Computed values

fcc Al Σ5(001) twist GB with Si solute, substituting for Al, 1.25 solute atoms per nm² by r2SCAN (remark: the solute changed the boundary's structure) → nearest-neighbour Si–Al spacing (minimum) 2.57 Å, extra boundary-normal displacement of the grains compared with the clean boundary (positive = expansion) -0.03 Å